Calculations on the Bi₂₃AuTe₂₄Se₂₄ (111̄) surface [#8] with r²SCAN+rVV10 yield a specific surface energy of 0.4 J/m2.
With r2SCAN meta-GGA, we obtain for the (010) surface of HfZr2N [C2221] a specific surface energy of 2.1 J/m2.
With r2SCAN meta-GGA, we obtain for the Cd₄ZnTe₅ (130) surface [#82] a specific surface energy of 0.4 J/m2.
Calculations on hafnium germanate [#141] (ion: Cu, by: interstitial, directions: 1) with r²SCAN (on a learned potential's structures, which DFT didn't relax again where its forces were small, with any size correction from that potential's own relaxations) yield a diffusion barrier of interstitial copper along the most favourable path of 0.108 eV.
Calculations on the bismuth selenite (100) surface [#14] with r2SCAN meta-GGA yield a specific surface energy of 0.2 J/m2.
Calculations on the TmMg₇ (001) surface [#63] with r2SCAN meta-GGA yield a r2SCAN E_ads(H₂, molecular) of -0.21 eV.
With HSE06 hybrid DFT, we obtain for Ca2Mg(BO3)2 [C2/m] a total magnetic moment per atom of 0.0 μB/atom.
Calculations on the magnesium dodecaboride (210) surface [#225] with r²SCAN+rVV10 (remark: perhaps lowered by a distortion) yield a specific surface energy of 2.5 J/m2.
With RPBE, we obtain for the (210) surface of FeB2 [Pnma] (remark: on (210), next to B and Fe, at a higher saddle than the lowest, with the bond at 1.94 Å) an ETS for N₂ dissociation in RPBE of 1.46 eV.
With r2SCAN meta-GGA, we obtain for LiBiBr₄ [#12] an average volume per atom of 32 A^3/atom.
With r2SCAN meta-GGA, we obtain for Mg₃Ag₄ [#139] an E_form of -0.2 eV per atom.
With r²SCAN+rVV10, we obtain for Hg₃BeSe₄ [#121] a total magnetic moment per atom of 0.0 μB/atom.
With r²SCAN+rVV10, we obtain for CuInGeSe₄ [#82] an E_form of -0.4 eV per atom.
Calculations on Ca₃Ni₃Cu [#63] with r2SCAN meta-GGA yield an E_form of -0.1 eV per atom.
With the study of a defect (r²SCAN, against HSE06's band edges), we obtain for a silver interstitial defect in germanium an energy of formation of the defect with the Fermi energy at the gap centre, in the growth limit that favours it of 2.51 eV and an interstitial E_f at EF = Eg/2 (elemental chemical potential) of 2.51 eV.
Calculations on Mg4CdS5 [I-4m2] with r2SCAN meta-GGA yield an average volume per atom of 23 A^3/atom.
Calculations on the neutral sulfur vacancy in BaSnS₃ [#62] with r²SCAN+rVV10 yield a change in net magnetic moment per vacancy of 0.00 μ_B.
With r²SCAN+rVV10, we obtain for the HgIn₄Te₂Se (101̄) surface [#10] a specific surface energy of 0.4 J/m2.
Calculations on Ag₂InGaSe₄ [#82] with an optimally tuned hybrid (PBE-based) yield a short-range HFX fraction αSR (tuned) of 30.7 % and a WF spread Ω for the orbital used to tune the hybrid of 2.53 Å².
With r²SCAN+rVV10, we obtain for Na₂SbBr₅ [#5] an average volume per atom of 31 A^3/atom.
With r2SCAN meta-GGA, we obtain for the Sc₂Ni₃Ir (022̄1) surface [#166] (without spin polarization) a specific surface energy of 2.1 J/m2.
With r²SCAN+U, we obtain for Cu16Cd7PdO32 [I-4] (remark: the magnetic order is undecided) a maximum magnetic moment on an individual atom of 0.31 μ_B, a magnetization of 0.01 T, a Fermi-level spin polarization magnitude of 59 % and an energy by which FM order is favored over the best competing order of 0.0 meV per magnetic atom.
Calculations on sodium zirconate [#15] with HSE06 hybrid DFT yield a computed band gap of 5.4 eV.
Calculations on MgP₂ [#33] with r2SCAN meta-GGA yield an electronic dielectric permittivity εel (r2SCAN meta-GGA) of 6.79.